Computed values

* 4H-SiC(0001):H (one Si–H bond per topmost Si), reaction Si-H* + Mo(PhEt)2 → Si-Mo(PhEt)(PhEt·H)* (Mo(PhEt)2 = bis(ethylbenzene)molybdenum), 0.98 nm² supercell: rev-vdW-DF2//r²SCAN+rVV10 (remark: not checked against measurements; a structure isn't fully relaxed; on the hexagonally stacked one of this polytype's two terraces; other bonds change too) final-state energy with products adsorbed, relative to reactants at infinite separation 2.33 eV
* hydroxylated monoclinic HfO2(-111), with 2.3 terminal OH and 2.3 bridging OH per nm², reaction [C4H9S]* + MoO2Cl2 → Cl* + [C4H9S]MoO2Cl at a full inhibitor layer of butanethiol (bound by BuSH + OH* → C4H9S* + H2O; 3.8 per nm²), 1.31 nm² cell: optB88-vdW//r²SCAN+rVV10 (remark: not checked against measurements) overall reaction energy, separated reactants to separated products 0.56 eV
* bare TiN(100), reaction Ru(chd)(CO)3 → Ru(chd)(CO)2* + CO* (Ru(chd)(CO)3 = tricarbonyl(1,3-cyclohexadiene)ruthenium) at a full inhibitor layer of 3-hexyne (bound by hexyne → C6H9* + ½ H2; 2.8 per nm²), 1.78 nm² cell: rev-vdW-DF2//r²SCAN+rVV10 (remark: not checked against measurements) final-state energy with products adsorbed, relative to reactants at infinite separation 0.83 eV
* bare Ru(0001), reaction Ru(tmm)(CO)3 → C7H5O3Ru* + H* (by C-H scission; Ru(tmm)(CO)3 = tricarbonyl(trimethylenemethane)ruthenium) at a full inhibitor layer of butyltrihydroxysilane (bound by Si(nBu)(OH)3 → SiC4H11O3* + ½ H2; 5.1 per nm²), less one molecule per cell,, 1.57 nm² cell: r²SCAN+rVV10 (remark: not checked against measurements; the reference layer relaxed to a lower form) final-state energy with products adsorbed, relative to reactants at infinite separation 0.04 eV